The (10-11) surface of Pd4Ag [R-3m] (7.1 Å film) was studied in hybrid DFT (HSE06), where its computed energy band gap equals 0.00 eV.

a PdNi$_5$(10$\bar{1}$0) slab [P$\bar{6}$2m, No. 189] (3.8-Å-thick slab) was studied in hybrid DFT (HSE06), where its computed energy band gap equals 0.00 eV.

Within DFT (r2SCAN), Au$_2$Cu$_8$Ge [C2/m, No. 12] is found to have a computed energy band gap of 0.00 eV.

Within DFT (r2SCAN), a MgFe$_6$Ge$_6$(10$\bar{1}$1) slab [P6/mmm, No. 191] (7.5-Å-thick slab) is found to have a computed energy band gap of 0.00 eV.

Within hybrid DFT (HSE06), SnGe$_3$C$_2$ [P3m1, No. 156] is found to have a computed energy band gap of 0.00 eV.

Within N12-SX, the (100) surface of Rb2HgGeSe4 [I-4] (3.9 Å film) is found to have a computed energy band gap of 2.38 eV.

Within PBEsol+DMFT, a Sc$_3$Mn$_2$PdGe$_3$(010) slab [Amm2, No. 38] (5.6-Å-thick slab) (remark: not the ground state) is found to have a computed energy band gap of 0.00 eV.

Within hybrid DFT (HSE06), CsKTl$_2$Se$_4$ [I422, No. 97] is found to have a computed energy band gap of 2.03 eV.

Within hybrid DFT (HSE06), a Nb$_5$Al(010) slab [Cmmm, No. 65] (13.6-Å-thick slab) is found to have a computed energy band gap of 0.00 eV.

Within DFT (PBEsol), ZrNbNiSi$_2$ [C2/m, No. 12] is found to have a computed energy band gap of 0.00 eV.

Within HSE03, a VNiGa(11$\bar{2}$0) slab [P$\bar{6}$m2, No. 187] (8.1-Å-thick slab) is found to have a computed energy band gap of 0.00 eV.

The (11-20) surface of TiWN2 [P3m1] (7.6 Å film) was studied in HSEsol, where its computed energy band gap equals 0.00 eV.